Simulation summary

r2SCAN on HSE06 geometries run on gallium nitride (GaN), defect pair of a manganese atom occupying a gallium lattice site and a boron atom occupying a gallium lattice site, charge +2, spin 1, about Cs symmetry, nucleus: B with 3 N at 1.53 Å, part of the defect, 3.64 Å from the atom with the most spin finished: quadrupole coupling eQVzz/h of ¹¹B = 3.58 MHz, net spin on the atom (in its Voronoi cell) = 0.002 electrons
r2SCAN on HSE06 geometries run on cubic boron nitride, defect pair of an interstitial hydrogen atom and a nitrogen-site vacancy, charge +1, spin 1/2, about C3v symmetry, nucleus: B with 1 H at 1.22 Å and 3 N at 1.54 Å, 1.22 Å from the atom with the most spin finished: quadrupole coupling eQVzz/h of ¹¹B = -0.72 MHz, net spin on the atom (in its Voronoi cell) = 0.138 electrons
r2SCAN on HSE06 geometries run on aluminum nitride (AlN), defect pair of a zirconium atom occupying an aluminum lattice site and a boron atom occupying an aluminum lattice site, charge -1, spin 1, about Cs symmetry, nucleus: B with 3 N at 1.45 to 1.54 Å, part of the defect, 2.98 Å from the atom with the most spin (remark: sensitive to the k-mesh) finished: quadrupole coupling eQVzz/h of ¹¹B = 3.52 MHz, net spin on the atom (in its Voronoi cell) = 0.023 electrons
r2SCAN on HSE06 geometries run on MgO (Fm-3m), B on Mg's site next to B on Mg's site, charge +1, spin 1/2, about C2 symmetry, nucleus: B with 3 O at 1.43 to 1.49 Å, 1 B at 1.82 Å and 3 Mg at 2.43 to 2.44 Å, part of the defect and with the most spin, mean of 2 alike (remark: this charge is never the stable one) finished: quadrupole coupling eQVzz/h of ¹¹B = -0.58 MHz, net spin on the atom (in its Voronoi cell) = 0.295 electrons